Compound & Space group & System & Functional & Remark & Result & measured \\
\hline
Ir & Fm-3m & cleavage through a sheet of interstitial H in the (111) plane, 31.27 H per nm² or 2 per primitive cell of the plane, neutral cell, cut between atomic planes 2.22 Å apart, with H on the relaxed surface after cleaving & r2SCAN & - & vacuum work function (of the face with H) 5.51 eV & - \\
cubic Ni & Fm-3m & (132) slab, unreconstructed, vicinal to (111) & PBEsol & not checked against measurements & vacuum work function 4.72 eV & Ni (Fm-3m): work function 5.2 eV \\
Ru_ML/W(110) (pseudomorphic) & - & - & PBEsol & the clean slab's structure differs between functionals; the added element's arrangement is assumed & vacuum work function 4.49 eV & - \\
trigonal Ni$_{2}$Al$_{3}$ & P-3m1 & (11-20) slab, D513 structure, 16.0 Å slab, relaxed in the 1×1 cell, cut between atomic planes 2.00 Å apart, with Ni and Al outermost on both sides & r2SCAN & - & vacuum work function 4.81 eV & - \\
cubic Pt & Fm-3m & (11 -1 1) free surface, unreconstructed, vicinal to (100) & RPBE on rescaled PBEsol geometries & not checked against measurements & vacuum work function 5.47 eV & - \\